| Crystal | Symmetry | Theory | Calculated band gap [eV] |
|---|---|---|---|
| CdIn2I2Cl2 | C2/m | HSE06 | 2.76 |